First-principles data

We ran B3LYP-D4/C-PCM with 12 explicit outer waters on Ce(NO3)(H2O)7²⁺ (aq) (square antiprismatic, doublet, ligand bound by 1 O; ligand, in any protonation state: nitrate) and found that its dav(Ce–O_ligand) is 2.614 Å, its mean bond length ⟨Ce–Ow⟩ is 2.569 Å, its number of H-bonds donated by the solute to the outer waters is 10 and its number of H-bonds accepted from outer-shell waters is 4. When the cobalt disilicide(375) surface (CaF₂ structure, non-reconstructed, cut off-axis from (111), complete Si–Co–Si sandwich atop each terrace, step-edge termination of minimum PBEsol energy midway between the Si-rich and Co-rich limits, fewest neighbors on Si (5), 1 more Si per edge repeat than bulk and terraces account for) is calculated with r²SCAN+rVV10 on rescaled PBEsol geometries (remark: not checked against measurements), the work function Φ is 5.08 eV. We ran r²SCAN+rVV10//rev-vdW-DF2 on CH3N* → CH3* + N* on the Al-terminated θ-CuAl2(001) surface (remark: the same calculation in rev-vdW-DF2 missed its lab check) and found that its activation energy (Ea) relative to the adsorbed reactant state is 1.86 eV. We ran harmonic transition-state theory on rev-vdW-DF2 on the dissociation of adsorbed MoO2Cl2 into adsorbed MoOCl2 and O on Zn-precovered Mo(110) (14.3 Zn atoms per nm²) (A = 1.12 nm²) (remark: this method missed its lab check on clean surfaces' barriers; may be too fast, as any rise to the separated fragments isn't counted) and found that its lg(k_fwd/s⁻¹) at 200 °C is -1.6, its lg(k_fwd/s⁻¹) at 300 °C is 0.9, its lg(k_fwd/s⁻¹) at 400 °C is 2.6 and its log10 of the reactive uptake coefficient per gas-surface collision at T = 300 °C is -5.4. When the aqueous cleavage of the Si-Ge bond of Si(OSiH3)2(GeH3)-GeH3 (a cluster model of SiGe under its native oxide) by HF (with 3 extra explicit water molecules and 1 M etchant, via an associative route) is calculated with PBE0-D3(BJ)/SMD//B3LYP-D4 (remark: this method missed its lab check; ωB97M-V's barriers for Ge and SiGe are far above those from measured etch rates), the ΔG‡ at 25 °C (maximum rise in G from the reactants or any prior minimum) is 68.0 kJ mol⁻¹ and the log10 of the pseudo-first-order Eyring rate constant per bond in s⁻¹ at 25 °C and 1 mol/L etchant is 0.9. When the product complex of the gas-phase protolysis Cu(iPr-amd) + HI → CuI + HiPr-amd (singlet; HiPr-amd: N,N'-diisopropylacetamidine, iPr-amd: N,N'-diisopropylacetamidinate) is calculated with ωB97X-D3(BJ), the molar entropy at 298 K and 1 bar referenced to the isolated reactants is -151.2 J/(mol K) and the net charge of the first reactant fragment from Hirshfeld population analysis is 0.33 e. When Ti at the Σ5 (210)[001] symmetric tilt grain boundary in fcc Cu (most stable site, one solute atom per 0.86 nm²) is calculated with r²SCAN, the distance from the Ti solute to the nearest Cu atom is 2.50 Å, the Bader charge of the Ti solute is 1.43 e and the Voronoi cell volume of the Ti solute is 13.9 Å³. We ran r²SCAN + a Boltzmann size-effect model on Y2Rh3Ge (#166) ((11-20)-oriented single crystal, current direction [1-10-1], completely diffuse boundary scattering at the surfaces) (remark: not checked against measurements; its bulk resistivity comes from a calculation that missed its lab check) and found that its 295 K resistivity of a 5 nm-thick film is 35.9 μΩ cm, its 295 K resistivity of a 10 nm-thick film is 30.9 μΩ cm and its 295 K resistivity of a 20 nm-thick film is 28.2 μΩ cm. We ran r²SCAN on a S substitutional complexed with an Au substitutional (S_Si–Au_Si) in elemental silicon (q = -1) (remark: such values missed their lab check; one k-point can split like atoms by about 0.3 eV; the frozen core may make Si's shifts 10 to 20% too large) and found that its initial-state ΔEB(Si 2p) w.r.t. perfect crystal (avg. of 3 atoms at r = 3.0 Å from defect center, lower-valued of 2 site types at this r) is -0.98 eV, its initial-state Si 2p core-level binding energy shift relative to the pristine crystal, averaged over 3 atoms at 3.0 Å from the defect center (higher value of 2 inequivalent site types at that distance) is 0.78 eV, its initial-state chemical shift of the Si 2p binding energy with respect to the defect-free host, averaged over 2 atoms located 4.0 Å from the center of the defect is -0.06 eV, its initial-state ΔEB(Si 2p) w.r.t. perfect crystal (avg. of 3 atoms at r = 4.9 Å from defect center, lower-valued of 2 site types at this r) is -0.48 eV and its initial-state Si 2p core-level binding energy shift relative to the pristine crystal, averaged over 3 atoms at 4.9 Å from the defect center (higher value of 2 inequivalent site types at that distance) is -0.05 eV. When Co(NH3)3(H2O)3²⁺ (aq) (octahedral, S = 3/2) is calculated with B3LYP-D4/C-PCM with no outer waters, the maximum harmonic vibrational wavenumber is 3833 cm⁻¹. We ran r²SCAN+rVV10 on the reaction [C4H9O3P]H* + HfCl4 → [C4H9O3P]HfCl3* + HCl at a full inhibitor layer of butylphosphonic acid (bound by BuPO3H2 + OH* → PC4H10O3* + H2O; 3.4 per nm²), less one molecule per cell, on amorphous SiO2 surface bearing 4.1 OH groups per nm² (supercell area of 1.45 nm²) (remark: not checked against measurements; from a constrained structure, not a true saddle; one patch of a glass that a learned potential made; the constraint may raise the top; the products lie above the transition state; the slab has a lower form) and found that its saddle-point energy relative to the isolated reactants is -1.75 eV. When the reaction HfCp(NMe2)3 → Hf(C5H5)(NMe2)2* + NMe2* (dissociative adsorption) on bare monoclinic HfO2(-111) (surface supercell of 1.31 nm²) is calculated with r²SCAN+rVV10 (remark: not checked against measurements; a more strongly bound state lies off this path), the precursor-state adsorption energy before reaction (negative = bound) is -2.85 eV. We ran r²SCAN on an O atom (bonded to 3 In and 1 Ga; 3.29 Å from the defect) at interstitial H (charge -1; as H on metal; nearest metals In at 1.9 Å, In at 1.9 Å, Zn at 2.7 Å, In at 3.2 Å and In at 3.3 Å) in amorphous In-Ga-Zn-O (In:Ga:Zn = 3:2:1) (remark: such values missed their lab check; a learned potential made the glass; usually not the lowest form at this charge) and found that its nuclear quadrupole coupling constant C_Q of ¹⁷O is -2.64 MHz and its electric field gradient asymmetry parameter is 0.45. When a Ga atom (with a share of the trapped electrons; neighbours O at 1.86, 1.89 and 1.97 Å; nearest metal Zn at 2.49 Å; 1.37 Å from the defect) at an O vacancy (charge 0; the missing O was bonded to 1 In, 1 Ga and 1 Zn; nearest metals Ga at 1.4 Å, Zn at 1.8 Å, In at 2.2 Å, Zn at 3.0 Å and In at 3.5 Å) in InGaZnO4 (amorphous, low density, 5.24 g/cm³) is calculated with r²SCAN ΔSCF (remark: not checked against measurements; a learned potential made the glass), the ΔEB(Ga 2p) with respect to the pristine-film Ga average is -0.61 eV. When one Pd atom on free-standing pristine monolayer 1H-MoS2, at 4% biaxial tension is calculated with RPBE on r²SCAN+rVV10 geometries (remark: the same calculation in r2SCAN+rVV10 missed its lab check), the depth of the deepest binding site below the free-atom energy (positive if bound) is 1.76 eV and the relative energy of the permeation transition state (reference: isolated atom) is 1.70 eV. When Cu3Au-type ZrIr3 (after r2SCAN structural relaxation) is calculated with r²SCAN with spin–orbit coupling + Boltzmann transport with a constant mean free path (remark: the same calculation in r2SCAN missed its lab check), the apparent Hall density at T = 295 K based on the magnitude of the average RH is 3.78 ×10²² cm⁻³ and the Hall-effect mobility at 295 K per nm of carrier mean free path is 1.87 cm²/(V s).